First-principles data

Q: What does r2SCAN+rVV10 with HSE06 band edges give for I4/mmm Bi2O2Te(101) with a Pc Ag2ZnSiS4(010) overlayer?
A: The conduction band offset Ec(Ag2ZnSiS4) − Ec(Bi2O2Te) is 1.94 eV.

Q: What does r2SCAN+rVV10 with HSE06 band edges give for P2_1/c Bi2O3(010) with a P2/c YTaO4(001) overlayer (remark: this method missed its lab check)?
A: The conduction band offset Ec(YTaO4) − Ec(Bi2O3) is 1.46 eV.

Q: What does r2SCAN+rVV10 with HSE06 band edges give for R-3m Bi2Te2S(0001) with a R-3m Ba3P2O8(0001) overlayer (remark: this method missed its lab check)?
A: The conduction band offset Ec(Ba3P2O8) − Ec(Bi2Te2S) is 6.63 eV.

Task: estimate the r2SCAN+rVV10 with HSE06 band edges result for I-42d SiO2(100) with a R-3m KBiS2(10-14) overlayer (remark: this method missed its lab check).
Answer: conduction band offset Ec(KBiS2) − Ec(SiO2) -2.48 eV

Q: What does hybrid DFT (HSE06) give for F-43m SiGe(110) on I-42d ZnSnP2(110) (remark: not checked against measurements)?
A: The conduction band offset Ec(SiGe) − Ec(ZnSnP2) is -0.15 eV.

Q: What does r2SCAN+rVV10 with HSE06 band edges give for Fm-3m PbSe(110) with a C2/m AlNbO4(110) overlayer (remark: this method missed its lab check)?
A: The conduction band offset Ec(AlNbO4) − Ec(PbSe) is 1.73 eV.

Q: What does r2SCAN+rVV10 with HSE06 band edges give for Pna2_1 BiInO3(110) with an I4/mmm Ba2ZnN2(001) overlayer (remark: this method missed its lab check)?
A: The conduction band offset Ec(Ba2ZnN2) − Ec(BiInO3) is -0.98 eV.

Q: What does r2SCAN+rVV10 with HSE06 band edges give for I4/mmm Bi2O2Se(103) on Ibam SiS2(110)?
A: The conduction band offset Ec(Bi2O2Se) − Ec(SiS2) is -1.50 eV.

Q: What does r2SCAN+rVV10 with HSE06 band edges give for F-43m InP(110) on Fm-3m PbSe(110) (remark: this method missed its lab check)?
A: The conduction band offset Ec(InP) − Ec(PbSe) is 0.83 eV.

Task: estimate the r2SCAN+rVV10 with HSE06 band edges result for Pm-3m Ca3BiN(100) with a Pnna GeAsSe(001) overlayer (remark: this method missed its lab check).
Answer: conduction band offset Ec(GeAsSe) − Ec(Ca3BiN) -0.12 eV

Task: estimate the r2SCAN+rVV10 with HSE06 band edges result for F-43m ZnS(110) with a Cmcm TlI(010) overlayer (remark: this method missed its lab check).
Answer: conduction band offset Ec(TlI) − Ec(ZnS) -0.74 eV

Task: estimate the r2SCAN+rVV10 with HSE06 band edges result for P4_32_12 SiO2(100) with a P-62m CaAgAs(10-10) overlayer.
Answer: conduction band offset Ec(CaAgAs) − Ec(SiO2) -2.91 eV

Q: What does r2SCAN+rVV10 with HSE06 band edges give for P4mm BaTiO3(110) with a Pnma Bi2S3(100) overlayer?
A: The conduction band offset Ec(Bi2S3) − Ec(BaTiO3) is -0.83 eV.

Task: estimate the r2SCAN+rVV10 with dielectric-dependent hybrid r2SCAN band edges result for I-42d MgGeP2(001) with a P-4m2 AlInAs2(001) [zincblende (100)] overlayer (remark: not checked against measurements).
Answer: conduction band offset Ec(AlInAs2) − Ec(MgGeP2) -0.14 eV

Q: What does r2SCAN+rVV10 with HSE06 band edges give for Fm-3m PbS(100) with a Fm-3m MgO(100) overlayer (remark: this method missed its lab check)?
A: The conduction band offset Ec(MgO) − Ec(PbS) is 4.56 eV.

Task: estimate the r2SCAN+rVV10 with HSE06 band edges result for Pnma YCuS2(101) on C2/c Bi2Se3O10(100) (remark: this method missed its lab check).
Answer: conduction band offset Ec(YCuS2) − Ec(Bi2Se3O10) 1.54 eV

Task: estimate the r2SCAN+rVV10 with HSE06 band edges result for C2/c BiVO4(010) with a P2_1/m HfS3(001) overlayer (remark: this method missed its lab check).
Answer: conduction band offset Ec(HfS3) − Ec(BiVO4) 0.21 eV

Q: What does r2SCAN+rVV10 with HSE06 band edges give for Pnma SnS(100) with a R3m BaTiO3(11-20) overlayer (remark: this method missed its lab check)?
A: The conduction band offset Ec(BaTiO3) − Ec(SnS) is -0.27 eV.

Task: estimate the r2SCAN+rVV10 with HSE06 band edges result for R-3m BaNiF6(10-10) with an Ibam Ba2ZnSb2(010) overlayer (remark: this method missed its lab check).
Answer: conduction band offset Ec(Ba2ZnSb2) − Ec(BaNiF6) 0.35 eV

Q: What does r2SCAN+rVV10 with HSE06 band edges give for P4/nmm BiOF(001) with a P-3m1 AgScSe2(10-14) overlayer (remark: this method missed its lab check)?
A: The conduction band offset Ec(AgScSe2) − Ec(BiOF) is 0.52 eV.

Task: estimate the r2SCAN+rVV10 result for F-43m AlP(111)A with a F-43m GaAs(111)B overlayer, fit 3 (remark: not checked against measurements).
Answer: conduction band offset Ec(GaAs) − Ec(AlP) 0.12 eV

Task: estimate the r2SCAN+rVV10 with HSE06 band edges result for Pnna BiNbO4(010) with a P6_3mc GaN(11-20) overlayer (remark: this method missed its lab check).
Answer: conduction band offset Ec(GaN) − Ec(BiNbO4) 0.67 eV

Q: What does r2SCAN+rVV10 with dielectric-dependent hybrid r2SCAN band edges give for F-43m AlAs(100) with a P-4m2 AlInP2(001) [zincblende (100)] overlayer, fit 2 (remark: not checked against measurements)?
A: The conduction band offset Ec(AlInP2) − Ec(AlAs) is 0.07 eV.

Task: estimate the r2SCAN+rVV10 with HSE06 band edges result for I23 Bi12GeO20(100) with an I-42m Zr3GeO8(001) overlayer (remark: this method missed its lab check).
Answer: conduction band offset Ec(Zr3GeO8) − Ec(Bi12GeO20) 1.65 eV

Task: estimate the r2SCAN+rVV10 with HSE06 band edges result for P2/c GdTaO4(001) with a Cmc2_1 Bi2SiO5(100) overlayer (remark: 4f levels left out; this method missed its lab check).
Answer: conduction band offset Ec(Bi2SiO5) − Ec(GdTaO4) -1.70 eV

Q: What does r2SCAN+rVV10 with HSE06 band edges give for Fm-3m LaN(100) on Fm-3m PbSe(100) (remark: this method missed its lab check)?
A: The conduction band offset Ec(LaN) − Ec(PbSe) is -0.09 eV.

Task: estimate the r2SCAN+rVV10 with HSE06 band edges result for Pnma Bi2S3(100) on P63cm YInO3(11-20).
Answer: conduction band offset Ec(Bi2S3) − Ec(YInO3) -1.24 eV

Task: estimate the r2SCAN+rVV10 with HSE06 band edges result for P63/mmc SrAgP(0001) on Fm-3m Xe(111) (remark: this method missed its lab check).
Answer: conduction band offset Ec(SrAgP) − Ec(Xe) 1.05 eV

Q: What does r2SCAN+rVV10 with HSE06 band edges give for I4/mmm BaO2(110) with an I4/mmm Bi2O2Se(112) overlayer?
A: The conduction band offset Ec(Bi2O2Se) − Ec(BaO2) is -2.47 eV.

Q: What does r2SCAN+rVV10 with HSE06 band edges give for Pnma MoO3(100) with a F-43m ScNiSb(100) overlayer (remark: this method missed its lab check)?
A: The conduction band offset Ec(ScNiSb) − Ec(MoO3) is 0.10 eV.

Q: What does r2SCAN+rVV10 with HSE06 band edges give for R-3 Ba2BiSbO6(11-20) on I-42d CuAlTe2(110) (remark: this method missed its lab check)?
A: The conduction band offset Ec(Ba2BiSbO6) − Ec(CuAlTe2) is -0.09 eV.

Task: estimate the r2SCAN+rVV10 with HSE06 band edges result for F-43m CdSe(110) with a Pnma PbBr2(100) overlayer (remark: this method missed its lab check).
Answer: conduction band offset Ec(PbBr2) − Ec(CdSe) 0.62 eV